Simulation summary

DFT (LDA) gives half-Heusler RuHfSb a mean density of states in a window of roughly ±0.4 eV centred on E_F of 1.049 states/eV per atom.

DFT-PBEsol gives Ag on the As site in Cu3AsSe4 in I-42m (1 in 4) a mean density of states in a window of roughly ±0.4 eV centred on E_F of 0.485 states/eV per atom.

DFT-PBEsol gives Pd2AgSn in Fm-3m a mean density of states in a window of roughly ±0.4 eV centred on E_F of 0.392 states/eV per atom, a Hill-averaged shear modulus G_H of 24.41 GPa, an aggregate Young's modulus Y (VRH) of 69.60 GPa, an elastic stiffness constant C11 of 158.7 GPa, an elastic stiffness constant C12 of 154.7 GPa and an elastic stiffness constant C44 of 72.05 GPa.

DFT (r2SCAN) gives Nb4Mo3Fe in Pmmm a mean density of states in a window of roughly ±0.4 eV centred on E_F of 0.735 states/eV per atom, a spin polarisation in the vicinity of the Fermi level of 8.91 % and a maximum spin magnetic moment on a single atom of 2.147 μ_B.

HSE12s predicts that Ru on the Cu site in orthorhombic copper germanium selenide (1 in 10) has a mean density of states in a window of roughly ±0.4 eV centred on E_F of 0.183 states/eV per atom.

r2SCAN+SOC predicts that Zn on the Ga site in GaRhY in Pnma (1 in 8) has a mean density of states in a window of roughly ±0.4 eV centred on E_F of 0.559 states/eV per atom.

MS-B86bl predicts that Si on the Al site in Al3WHf2 in R-3m (1 in 12) has a mean density of states in a window of roughly ±0.4 eV centred on E_F of 0.609 states/eV per atom.

BEEF-vdW gives Nb on the Zr site in ZrYN2 in R-3m (1 in 7) a mean density of states in a window of roughly ±0.4 eV centred on E_F of 0.244 states/eV per atom.

r2SCAN+rVV10+SOC gives TaTi5C5 in P-1 a mean density of states in a window of roughly ±0.4 eV centred on E_F of 0.346 states/eV per atom.

hybrid DFT (HSE06) predicts that Ni2Zr6Si5Ge in P1 (close pair) has a mean density of states in a window of roughly ±0.4 eV centred on E_F of 0.353 states/eV per atom.

hybrid DFT (HSE06) gives Cu2BeGeSe4 in I-42m a mean density of states in a window of roughly ±0.4 eV centred on E_F of 0.008 states/eV per atom.

DFT-PBEsol gives Se on the P site in Sc8P3S4O in R-3m (1 in 6) a mean density of states in a window of roughly ±0.4 eV centred on E_F of 0.412 states/eV per atom.